{"formula": "Al single atom + 2 V_S2 (adjacent columns) in free-standing 1H-MoS₂ monolayer", "xc": "RPBE on r²SCAN+rVV10 geometries", "remark": "not checked against measurements; a trap on the path costs more to leave; leaving the opening costs more", "through-plane migration barrier across the sheet from the landing site [eV]": 1.21}
{"formula": "Si-O bond-breaking reaction in wet etching of As-doped oxide (modeled as a SiF₃-OAs(OH)₂ cluster) by aqueous HF₂⁻", "case": "3 further explicit waters, etchant at 1 mol/L, associative path", "xc": "ωB97M-V/SMD//B3LYP-D4", "remark": "this method missed its lab check", "E_elec(RC) rel. to isolated reactants [kJ mol⁻¹]": -45.6, "relative electronic energy of TS1 (Si–O formation and H transfer, separated reactants set to zero) [kJ mol⁻¹]": -48.4, "electronic energy of formation of the first intermediate (adduct) from the isolated reactants [kJ mol⁻¹]": -64.4, "electronic energy of the second transition state relative to the separated reactants (Si-F forms and H transfer) [kJ/mol]": -43.9, "ΔE_elec of INT2 (adduct) vs. separated reactants [kJ mol⁻¹]": -101.3, "ΔE_el of the Si–O bond-breaking transition state TS3 vs. separated reactants [kJ mol⁻¹]": -72.1}
{"formula": "wurtzite AlN co-doped with Mg (12.5% of cation sites) and Hf (12.5% of cation sites)", "case": "stress-free, one quasi-random Al36Mg6Hf6N48 cell, single domain", "xc": "r²SCAN+rVV10", "piezoelectric tensor component e33 at fixed internal coordinates [C m⁻²]": -0.42, "e33 (internal-strain contribution) [C m⁻²]": 2.85, "clamped-ion elastic constant C33 [GPa]": 410}
{"formula": "aqueous cleavage of the Si-N bond of Si(NH2)3-NH2 (a cluster model of silicon nitride) by HO2⁻ (keeping its O-O bond)", "case": "3 further explicit waters, etchant at 1 mol/L, associative path", "xc": "LC-ωPBE-D3(BJ)/SMD//B3LYP-D4", "remark": "this method missed its lab check", "ΔG of the product complex vs. separated reactants (25 °C) [kJ mol⁻¹]": -29.5}
{"formula": "HfSi2", "sg": "Cmcm", "case": "interstitial Cl", "xc": "r²SCAN + defect scattering theory", "remark": "not checked against measurements; a host atom left its site as it relaxed; another form has nearly the same energy", "orientationally averaged specific residual resistivity (dilute limit) [μΩ cm per at.%]": 66.9, "dρ_0,a/dc (c → 0) [μΩ cm per at.%]": 43.9, "residual resistivity increase per at.% of defects along [010], dilute limit [μΩ cm per at.%]": 128, "specific residual resistivity along the c axis (dilute limit) [μΩ cm per at.%]": 28.6}
{"formula": "(112̄0)-oriented α-AlF₃", "case": "ligand transfer F* + TiCl4 → Cl* + TiFCl3, which hands Cl to a top Al atom (originally bonded to 5 F), 1.39 nm² cell", "xc": "rev-vdW-DF2//r²SCAN+rVV10", "remark": "not checked against measurements", "energy of the separated products relative to the separated reactants [eV]": 0.08, "E(adsorbed products) − E(separated reactants) [eV]": -1.20, "product desorption energy [eV]": 1.27}
{"formula": "substitutional Pt at the Ni site 4.0 Å below the Ni/Si-terminated NiSi(111) surface", "case": "axes b < a < c", "xc": "RPBE on rescaled rev-vdW-DF2 geometries", "remark": "the same calculation in rev-vdW-DF2 missed its lab check on pure metals", "energy to replace one nickel atom with platinum, using solid platinum and ferromagnetic solid nickel as reservoirs [eV]": -0.26}
{"formula": "solid Ru(C5H4Cl)(C5H5) (C5H4Cl has SMILES Clc1cc[cH-]c1)", "case": "molecular crystal, space group P21/c, 8 formula units per primitive cell, hypothetical packing copied from the Fe analogue, an ordered model of a disordered crystal", "xc": "rev-vdW-DF2", "mean Ru-C bond length [Å]": 2.183, "minimum intermolecular C–H distance [Å]": 2.63, "minimum intermolecular Cl–H distance [Å]": 2.75, "closest intermolecular H···H contact [Å]": 2.29, "minimum intermolecular Ru–C distance [Å]": 4.14}
{"formula": "Σ7 (321) symmetric tilt boundary about [1̄11] in CsCl-type NiAl with nickel in place of aluminum", "case": "3.26 solute atoms per nm²", "xc": "r2SCAN", "minimum Ni–Ni separation [Å]": 2.38, "smallest distance between an nickel atom and any aluminum atom [Å]": 2.41, "Bader charge on the nickel solute [e]": -0.75, "change in grain boundary normal expansion with respect to the clean boundary [Å]": -0.15}
{"formula": "Al₂O₃ (amorphous, OH-terminated, rearranged) with F substituted for OH at an areal density of 5.4 nm⁻²", "case": "1.11 nm² cell", "xc": "RPBE//r²SCAN+rVV10", "remark": "a rebuilt layer, which a real surface needn't reach; one patch of a glass that a learned potential made", "vacuum-level shift ΔE_vac from the unmodified surface, with the slab-interior potential as reference [eV]": 1.58}
{"formula": "Si0.5Ge0.5(100)-(2×1), with one H on each dimer atom, after replacing 6.5 H per nm² by I", "case": "1.23 nm² cell", "xc": "r²SCAN+rVV10", "remark": "one random arrangement of the alloy", "average Bader charge on added I atoms coordinated to 1 Ge [e]": -0.29, "mean I-Ge bond length for added iodine bonded to 1 Ge [Å]": 2.539}
{"formula": "Ag", "sg": "Fm-3m", "case": "Be on Ag's site at the intrinsic stacking fault on (111), relative to its site in the bulk", "xc": "r²SCAN (VASP)", "remark": "not checked against measurements", "site energy at 1.2 Å from the fault center (hexagonal stacking) [eV]": -0.005, "site energy at 3.6 Å from the fault center (cubic stacking) [eV]": 0.007, "site energy at 5.9 Å from the fault center (cubic stacking) [eV]": 0.003, "site energy at 10.7 Å from the fault center (cubic stacking) [eV]": 0.000}
{"formula": "polar Pca2₁ ZrO₂ containing Sm on 12.5% of cation sites together with compensating O-site vacancies on 3.12% of O sites", "case": "stress-free, one quasi-random Zr28Sm4O62 cell", "xc": "r²SCAN+rVV10", "remark": "not checked against measurements; a more distorted form of the stress-free polar phase is lower", "ε_∞ (mean)": 4.89}
{"formula": "Rh(CH₂CHCH₂)₃* → Rh(CH₂CHCH₂)₂* + CH₂CHCH₂* on Rh(211)", "xc": "optB88-vdW//rev-vdW-DF2", "remark": "this method puts whole depositions too far uphill", "Δ_rE for separately adsorbed species [eV]": -1.34}
{"formula": "formation of Ti(CH₃C(CH₂)CH₃)Br₃* and H* from Ti(CH₃CH(CH₂)CH₃)Br₃* on the Al-terminated (110) facet of Al₃Ti", "xc": "harmonic transition-state theory on rev-vdW-DF2", "remark": "this method missed its lab check on barriers; further bonds break past the saddle", "log10 of the forward rate constant in s⁻¹ at 200 °C": 5.9, "log10 of the forward rate constant in s⁻¹ at 300 °C": 7.2, "log10 of the forward rate constant in s⁻¹ at 400 °C": 8.1, "log10 of the reverse rate coefficient in s⁻¹ per surface site at 300 °C, for unit coverages of the reacting species": 10.2}
{"formula": "an isolated pair of neutral Be and Cu atoms", "case": "lowest electronic state found", "xc": "scalar-relativistic r²SCAN", "HOMO energy at 0.8 Å [eV]": -3.79, "HOMO energy at 0.9 Å [eV]": -3.82, "HOMO energy at 1 Å [eV]": -3.90, "HOMO energy at 1.1 Å [eV]": -3.98, "HOMO energy at 1.2 Å [eV]": -4.04, "HOMO energy at 1.3 Å [eV]": -4.10}